single Mo adatom on Mo(110) with a 3:1 Mo:Au mixed surface layer
functional: r2SCAN+rVV10
remark: the adatom is metastable, as it's lower once it enters or rearranges the surface; the added element's arrangement is assumed
distance to the nearest Mo atom (at its lowest site): 2.36 Å
height above the clean surface's outermost atom (at its lowest site): 1.41 Å
Bader charge (at its lowest site): 0.08 e
magnitude of its Hirshfeld spin moment (at its lowest site): 0.00 μB

H-covered Ge(111), reaction H* + H* → H2(g) (recombinative desorption) at two neighbouring top atoms (Ge-H and Ge-H), 1.25 nm² cell
functional: RPBE//r2SCAN+rVV10
remark: not checked against measurements
reaction energy (to the separated products): 1.07 eV
reaction energy (to the adsorbed products, before desorption): 1.35 eV
desorption energy of the gaseous product: -0.28 eV

InGaZnO4 with an amorphous structure, Zn atom (bonded to 4 O; 3.17 Å from the defect) at an O vacancy (charge +2; the missing O was bonded to 2 In and 2 Zn; nearest metals Zn at 2.0 Å, In at 2.2 Å, In at 2.5 Å, Zn at 2.6 Å and Ga at 3.1 Å)
functional: LAK on r2SCAN geometries
remark: such values missed their lab check; a learned potential made the glass; includes a lasting rearrangement of the glass
quadrupole coupling C_Q of ⁶⁷Zn: -32.4 MHz

amorphous Ga-Zn oxide (Ga:Zn = 1:1), O atom (bonded to 4 Zn; 2.76 Å from the defect) at interstitial H (charge -1; as H on metal; nearest metals Zn at 1.7 Å, Zn at 1.8 Å, Ga at 2.5 Å, Zn at 3.1 Å and Ga at 3.3 Å)
functional: DFT (r2SCAN)
remark: not checked against measurements; a learned potential made the glass; usually not the lowest form at this charge; without the cell's charged background, about 0.2 eV higher per unit of positive charge; with the core hole its sign may differ
initial-state O 1s binding-energy shift (relative to its element's mean in the defect-free film): -0.42 eV
initial-state O 1s binding-energy shift (relative to the same atom without the defect): -0.23 eV